DFT results

Formula; Symmetry; System; Method; Volume per atom [Å³ per atom]
Hf3SiO8; Immm; +0.8% uniaxial strain along [010]; DFT-PBEsol; 11